Simulation summary

crystal, symmetry, case, functional, remark, result
gas-phase reaction SiMe3(OEt) + H2O → SiMe2(OH)(OEt) + CH4, -, -, PBE0-D3(BJ), -, "magnitude of the imaginary vibrational frequency at the first-order saddle point 861 cm⁻¹; RTS(O-H) for bond breaking 1.081 Å; RTS(Si-C) for bond breaking 2.233 Å; r‡(C···H), forming 1.539 Å; r‡(Si···O), forming 1.907 Å"
ZrCp(NMe2)3 adsorbed on bare AlN(10-10), -, "coverage 0.59 per nm², reacted: split into ZrC9H17N2 (on Al and N) and C2H6N (on Al), 1 Zr-N bond opened", HSE06-D3//r2SCAN+rVV10, not checked against measurements; other products may be lower, reactive adsorption energy E_ads vs. gas-phase adsorbate (more negative = stronger binding) -5.84 eV
5L-MoS2 in the AbA/BcB/AbA/BaB/AbA stacking configuration, -, "stacking sequence read from the bottom up, capital letters denote anions", LDA, not checked against measurements, E_VBM − E_vac (top side) -5.396 eV; energy of the conduction band bottom with the top-side vacuum level set to zero -4.610 eV
CsC8, P6/mmm, relaxed using the r2SCAN functional, HSE06 + Boltzmann transport with a constant mean free path, the same calculation in r2SCAN missed its lab check; so anisotropic that a polycrystal's value can lie far from the mean, single-band carrier concentration at 295 K from the absolute value of the mean RH 2.00 ×10²² cm⁻³; Hall mobility μH at 295 K per nanometer of mean free path 1.36 cm²/(V s)
"ZnMe2 adsorbed on Si(100)-(2×1), with one Cl on each dimer atom", -, "coverage 0.85 per nm², intact", rev-vdW-DF2//r2SCAN+rVV10, "not checked against measurements; at best metastable, as a reacted form is lower in r2SCAN+rVV10", adsorption energy (negative if bound) -0.23 eV
"amorphous Si40C44H60 (SiC:H, [H] = 42 at.%)", -, "one He atom, transition state at a single cell's bottleneck: centre to nearest atom of the empty glass 1.83 Å, shortest guest–glass separation He···H 1.92 Å", r2SCAN+rVV10, the glass is a bond-switching model, highest harmonic eigenfrequency of the guest with the glass immobilised 440 cm⁻¹; harmonic vibrational frequency of the guest's 2nd highest mode with the glass atoms frozen 250 cm⁻¹
bare Cu(111), -, "surface Cu atom (bonded to 9 Cu, and to Mo of the adsorbate; 0.2 Å below the adsorbate-free surface's top heavy atom) beside intact adsorbed MoCl5, coverage 1.14 per nm²", r2SCAN ΔSCF on r2SCAN+rVV10 geometries, "its lab check passed, but had no case like this", initial-state Cu 2p3/2 chemical shift referenced to the substrate signal -0.06 eV
polar orthorhombic (Pca21) Hf0.5Zr0.5O2, -, "(011) film at 0% biaxial strain, one quasi-random Hf16Zr16O64 cell", r2SCAN+rVV10, not checked against measurements, a lattice parameter 5.250 Å; b-axis lattice parameter 5.041 Å; c-axis lattice parameter 5.064 Å
reaction Ru(cymene)(chd)* → Ru(cyclo[C(C(CH3)2)CHCHC(CH3)CHCH])(chd)* + H* on Ru(0001) precovered with 10.1 H per nm², -, "1.59 nm² cell, chd: 1,3-cyclohexadiene, cymene: p-cymene", RPBE//rev-vdW-DF2, the search may have missed a lower arrangement of the layer; any barrier to entering the layer is left out, "transition-state level on the energy profile, with the gas-phase reactant as zero 2.05 eV"
Ga2O3 in the amorphous state, -, "H atom (neighbours Ga at 1.63 Å (which has 4 O), Ga at 1.95 Å (4 O); nearest O at 2.38 and 2.40 Å) at an O vacancy holding two H (charge +2; as one H on metal and a hydroxyl; the missing O was bonded to 3 Ga; nearest metals Ga at 1.8 Å, Ga at 1.9 Å, Ga at 2.2 Å, Ga at 2.8 Å and Ga at 2.9 Å)", r2SCAN, "such values missed their lab check, which had only other elements; a learned potential made the glass", C_Q (e²qQ/h) of ²H 0.058 MHz; η (EFG) 0.54
low-density non-crystalline InGaZnO4 (mass density 4.75 g/cm³), -, "O atom (bonded to 2 In and 1 Ga; 3.34 Å from the defect) at interstitial H (charge -1; as a hydroxyl; nearest metals Ga at 2.4 Å, Zn at 2.6 Å, In at 2.6 Å, Ga at 3.0 Å and Ga at 3.1 Å)", LAK on r2SCAN geometries, "such values missed their lab check; a learned potential made the glass; metals trap two of the electrons, and in HSE06 such forms are almost never as stable as charge +1; includes a lasting rearrangement of the glass", ¹⁷O NMR quadrupolar coupling parameter C_Q 5.36 MHz
Si2N2O, Cmc21, "H-H pair (H_i–H_i), charge +1, spin 1/2, about C1 symmetry, nucleus: Si with 1 O at 1.61 Å and 3 N at 1.70 to 1.82 Å, 3.35 Å from the atom with the most spin", HSE06, this charge is never the stable one, net spin within the atom's Voronoi cell 0.001 electrons
amorphous In-Zn-O with In:Zn = 1:3, -, "O atom (bonded to 1 In and 2 Zn; 2.68 Å from the defect) at an O vacancy holding one H (charge -1; as H on metal; the missing O was bonded to 2 In and 2 Zn; nearest metals Zn at 1.8 Å, In at 2.0 Å, In at 2.3 Å, Zn at 2.4 Å and Zn at 3.3 Å)", LAK on r2SCAN geometries, "such values missed their lab check; a learned potential made the glass; it may ionize in a larger cell; metals trap two of the electrons, and in HSE06 such forms are almost never as stable as charge +1", ¹⁷O NMR quadrupolar coupling parameter C_Q 4.14 MHz
an isolated pair of neutral Sr and Ta atoms, -, "lowest electronic state found, relative to the separate atoms", scalar-relativistic CCSD(T), not checked against measurements, V(r = 0.6 Å) 1693.6 eV; V(r = 0.7 Å) 958.7 eV; V(r = 0.8 Å) 576.9 eV; V(r = 0.9 Å) 358.3 eV; V(r = 1 Å) 226.7 eV
reaction MoO2(OH)(g) → MoO(OH)(g) + O(g), -, -, PBE0-D3(BJ)//ωB97X-D3(BJ), not checked against measurements, 0 K bond dissociation energy 6.10 eV
gas-phase dissociative ionization e⁻ + AsCl2(OtBu) → AsCl2⁺ + OtBu + 2 e⁻, -, -, B2GP-PLYP-D3(BJ)//ωB97X-D3(BJ), not checked against measurements, "Eth (thermochemical, 0 K) 11.82 eV"